DFT results

PBEsol ΔSCF on r2SCAN+rVV10 geometries gives a surface Ir atom (bonded to 2 H and 9 Ir; 1.1 Å below the adsorbate-free surface's top heavy atom) beside reacted H2 (split into 2 × H (on Ir)) on Ir(111) slab with a p(2×2) array of O adatoms in threefold fcc positions (¼ monolayer) (θ = 0.98 nm⁻²) (remark: other products may be lower) a core-level Ir 4f7/2 binding energy (from the Fermi level, calibrated to one measured line) of 60.48 eV and a core-level Ir 4f7/2 binding-energy shift (relative to the substrate's own line) of -0.33 eV.